Computed values

Within r2SCAN with HSE06 band edges, Sb on Ge's site in SnGeO4 (I41md) (in the growth that favours it most) is found to have a defect formation energy at mid-gap of -1.17 eV. Within r2SCAN+rVV10, La$_4$P$_2$Se (R$\bar{3}$m) is found to have an E$_{exfol}$ of 78.9 meV/Å^2, an energy of exfoliation of 175 meV/atom, a N(E$_F$) of the monolayer of 0.80 per eV per atom, a monolayer work function of 3.20 eV and a net magnetisation M of the isolated layer of 2.33 μB per formula unit. A (1 0 1) slab of C$_9$H$_7$NaO$_7$ (P$\bar{1}$) (terminated by O over H, from the bulk band edges) was studied in r2SCAN+rVV10, where its valence band maximum below the vacuum level equals 6.76 eV. Within r2SCAN with HSE06 band edges, substitutional Cl on the O site (Cl$_\text{O}$) in Sr$_4$CaO$_5$ (I4/m) (site 2b at 0 0 0.5) (remark: further charges may be stable) is found to have an ε(+/0) − E$_v$ of 4.87 eV and an E$_c$ − ε(+/0) of 0.02 eV.